Zn₂(SeO₃)Cl₂ (#14) by r2SCAN+rVV10 → formation energy -1.30 eV/atom
Ba2GaGeN (P21/m) by r2SCAN+rVV10 → formation energy -0.79 eV/atom